{"formula": "tetragonal BeCd3S4", "sg": "I-42m", "xc": "r²SCAN+rVV10", "B_0 [GPa]": 71}